DFT results

CsRb3O4 (space group C2, no. 5) | r²SCAN | mean electronic relative permittivity 2.727 | long-wavelength refractive index (mean over directions) 1.651